First-principles data

## barium cobalt plutonium selenide (BaCoPuSe3) [Cmcm]
r2SCAN+rVV10 results
average net Bader charge per Ba atom: 1.45 e
average net Bader charge per Co atom: 0.45 e
average net Bader charge per Pu atom: 1.64 e
average net Bader charge per Se atom: -1.18 e

## La2Ir4InSi3 [P-4m2]
DFT-r2SCAN results
average net Bader charge per La atom: 1.63 e
average net Bader charge per Ir atom: -1.49 e
average net Bader charge per In atom: 0.56 e
average net Bader charge per Si atom: 0.71 e